Simulation summary

When P4Sn3 [P-43m] is calculated with DFT-PBEsol, the lowest Γ-point phonon frequency excluding acoustic modes (imaginary reported as negative) is 72.04 1/cm.
We ran DFT-PBEsol on stannite-type CdCu2SiTe4 (+3% biaxial strain in the (110) plane) and found that its lowest Γ-point phonon frequency excluding acoustic modes (imaginary reported as negative) is 44.48 1/cm.
We ran DFT-r2SCAN on LuCuO2 [R-3m] (+1% biaxial strain in the (10-10) plane) and found that its lowest Γ-point phonon frequency excluding acoustic modes (imaginary reported as negative) is 112.5 1/cm.
When AgLuMg2 [F-43m] is calculated with DFT-HSE06, the lowest Γ-point phonon frequency excluding acoustic modes (imaginary reported as negative) is 92.20 1/cm.
We ran PET-MAD-S 1.6 (machine-learned potential) on Hf2N4VZr [Pmm2] and found that its lowest Γ-point phonon frequency excluding acoustic modes (imaginary reported as negative) is 136.0 1/cm.
When fergusonite yttrium tantalate [C2/c] (+3% uniaxial strain along [100]) is calculated with DFT-r2SCAN, the lowest Γ-point phonon frequency excluding acoustic modes (imaginary reported as negative) is 97.82 1/cm.
When S4WZr [P2/m] is calculated with HSE06+D3(BJ), the lowest Γ-point phonon frequency excluding acoustic modes (imaginary reported as negative) is 96.00 1/cm.
We ran DFT-r2SCAN on NScZr [P-6m2] (-0.75% biaxial strain in the (11-20) plane) and found that its lowest Γ-point phonon frequency excluding acoustic modes (imaginary reported as negative) is 46.58 1/cm.